Zn₃S₂Se (R3), In_Zn (site 4 of 4), 1 in 12 by DFT-PBEsol (remark: doubtful: the moment doesn't fit the electron count, so bands are partly filled on this k-mesh) => total spin moment ms of the cell 0.876 μB, largest on-site spin moment 0.231 μB
MgZnGeO₄ (C2/m), N_O (site 1 of 3), 12.5% N by optB88-vdW => total spin moment ms of the cell 1 μB, largest on-site spin moment 0.519 μB
AlN, C_N, 1 in 24 by DFT (LDA) => total spin moment ms of the cell 0.999 μB, largest on-site spin moment 0.268 μB
LuAlO₃ (R3m), Ti_Lu, 1 in 7 by DFT-PBE (remark: doubtful) => total spin moment ms of the cell 0.999 μB
MgSiO3 (R32), neutral Mg vacancy, 40-atom cell by DFT-PBEsol => total spin moment ms of the cell 2 μB, largest on-site spin moment 0.304 μB
Ta₂O₅ (Pbam), neutral Taᵢ, 28-atom cell by DFT-PBEsol => total spin moment ms of the cell 0.999 μB
HfSSe, P_S in a sheet, 14.3% P by PW91 (remark: doubtful: the moment doesn't fit the electron count, so bands are partly filled on this k-mesh) => total spin moment ms of the cell 0.778 μB, largest on-site spin moment 0.089 μB
MgZn₂O₃ (Cm), Cu_Mg (site 1 of 2), 1 in 6 by DFT-PBEsol => total spin moment ms of the cell 1 μB, largest on-site spin moment 0.569 μB
KNaSb₂O₆ (R3), neutral Va_Sb (site 1 of 2), 30-atom cell by DFT-PBE => total spin moment ms of the cell 5 μB, largest on-site spin moment 0.729 μB
β-GaN, neutral Va_N, 32-atom cell by AM05 (remark: doubtful) => total spin moment ms of the cell 0.352 μB, largest on-site spin moment 0.040 μB
Ba₂HfZrO₆ (P4/mmm), K_Ba, 25% K by TPSS (remark: doubtful) => total spin moment ms of the cell 0.941 μB
ZnGeN₂ (P3m1), neutral Zn_Ge, 36-atom cell by DFT-r2SCAN => total spin moment ms of the cell 0.000 μB, largest on-site spin moment 0.000 μB